With r2SCAN on r2SCAN+rVV10 geometries, we obtain for a surface Al atom (bonded to 3 N, and to O of the adsorbate; level with the adsorbate-free surface's top heavy atom; Al-N 1.78 to 1.87 Å, Al-adsorbate O 1.97 Å) beside intact adsorbed CoCp(CO)2 on clean (10-10) surface of AlN (coverage 1.08 per nm²) a Bader charge of Al (ground state) of 2.40 e and a Bader charge of Al (with the core hole, counting its charge) of 2.70 e.